First-principles data

crystal  symmetry  system  theory  remark  result
ordered ZrSi1.25Ge0.75  Cm, #8  -  DFT (r2SCAN)  -  incompressibility 124 GPa
Sb2Te3  P-3m1, #164  2D sheet, 1 layer  r2SCAN+D3(BJ)  -  CBM depth below vacuum 4.1 eV
Y6Cu2ZnAg3  I4mm, #107  -  DFT (r2SCAN)  doubtful: the k-mesh, or the interpolation on it, may be too coarse  unit-cell edge length a 5.023 Å; unit-cell parameter c 21.50 Å
SrGeOSe2(100)  P212121, #19  9.3 Å film  BEEF-vdW  doubtful: it includes the strain energy of another functional's geometry  surface energy per unit area 0.5 J/m²
delta′-Ti2N(101)  -  14.9 Å film  hybrid DFT (HSE06)  -  work function Φ 2.7 eV
γ-H4NBr  P4/nmm, #129  2D sheet, 2 layers  rev-vdW-DF2  -  directionally averaged hole effective mass (harmonic mean) 7.057 m0
BaCuBiSe3  P-1  Cd substituting for Cu, 1 in 6  r2SCAN+rVV10  doubtful: it includes the strain energy of another functional's geometry  ΔE_sub 0.5 eV
Ge10SiC  Cm, #8  neutral native silicon interstitial, 36-atom cell, from the pure elements  hybrid DFT (HSE06)  doubtful: it includes the strain energy of another functional's geometry  formation enthalpy 0.7 eV
Cu2GeSeTe2(100)  Imm2, #44  6.4 Å film  hybrid DFT (HSE06)  doubtful  calculated minimum vertical band gap 0.213 eV
Zr2PdGe2  C2/m, #12  neutral zirconium vacancy (15-fold site), 30-atom cell  r2SCAN+D3(BJ)  -  density of states within about 0.4 eV of the Fermi energy 0.472 states/eV per atom
ordered Hf0.375Zr0.5Ti0.125N  Cm, #8  neutral hafnium antisite on the zirconium site (site 1 of 4), 48-atom cell  DFT (r2SCAN)  -  avg. 1NN radial relaxation around the defect (+ outward, − inward) -0.038 Å; maximum host-atom displacement Δr_max 0.039 Å
ZnAlNO  Pca21  -  HSEsol  -  calculated energy gap 3.6 eV
Pd3Se(110)  Cmcm, #63  9.1 Å film  DFT (r2SCAN)  -  work function Φ 5.0 eV
Cd6S5Se  P1  As substituting for S (site 2 of 3), 1 in 15  hybrid DFT (HSE06)  -  calculated largest energy gap near the Fermi level 0.768 eV; calculated E_gap (HOMO-LUMO) 0.756 eV; total spin magnetic moment of the cell 1 Bohr magnetons; highest spin moment of any atom 0.395 Bohr magnetons
MnC6N6H8O2  C2/m, #12  neutral hydrogen vacancy (site 2 of 3), 46-atom cell  GAM  -  total spin magnetic moment of the cell 9.001 Bohr magnetons; highest spin moment of any atom 4.556 Bohr magnetons
HfTiSi(001)  P4/nmm, #129  14.5 Å film  hybrid DFT (HSE06)  -  work function Φ 3.3 eV